Calculated properties

Ag3Ta (P-6m2, No. 187)
functional: r²SCAN
bulk elastic modulus: 128 GPa

WYP3 (Cmcm, No. 63)
functional: SevenNet-l3i5 (machine-learned potential)
remark: doubtful: it relaxed to a cell whose proportions differ from the given one's by over 8%
bulk elastic modulus: 79 GPa

TaVS4 (P-1, No. 2)
functional: GGA-PBEsol
bulk elastic modulus: 84 GPa

Al3Ga2Sc3N8 (Cmm2, No. 35)
functional: PET-OMAD-S (machine-learned potential)
bulk elastic modulus: 169 GPa

Fe3PtNi12 (P4/mmm)
functional: r²SCAN
bulk elastic modulus: 212 GPa

Al4GaAs5 (I-4)
functional: PET-OMat-S (machine-learned potential)
bulk elastic modulus: 65 GPa

Ir5Nb2Ta2 (Immm, No. 71)
functional: PET-OMat-S (machine-learned potential)
bulk elastic modulus: 259 GPa

K3CsCl8F4 (I4/mmm, No. 139)
functional: PET-MAD-S 1.6 (machine-learned potential)
bulk elastic modulus: 22 GPa

NbGa4O8 (C2/m, No. 12)
functional: SevenNet-0 (machine-learned potential)
bulk elastic modulus: 131 GPa

Ti2MnIn (P4/mmm)
functional: MACE-MPA-0 (machine-learned potential)
remark: doubtful: it relaxed to a cell whose proportions differ from the given one's by over 8%
bulk elastic modulus: 102 GPa

AlRu6Ni (P4/mmm, No. 123)
functional: r²SCAN
bulk elastic modulus: 283 GPa

SnMgO2 (I4mm, No. 107)
functional: LDA
bulk elastic modulus: 67 GPa

A15 Ta3Au (Pm-3n)
functional: GGA-PBEsol
bulk elastic modulus: 221 GPa

Cu2CaO3 (Cmmm, No. 65)
functional: MACE-MPA-0 (machine-learned potential)
bulk elastic modulus: 102 GPa

AlTi4GeC2 (P-6m2, No. 187)
functional: GGA-PBEsol
bulk elastic modulus: 156 GPa

RuCo2NiSi2 (P3m1)
functional: GGA-PBEsol
bulk elastic modulus: 251 GPa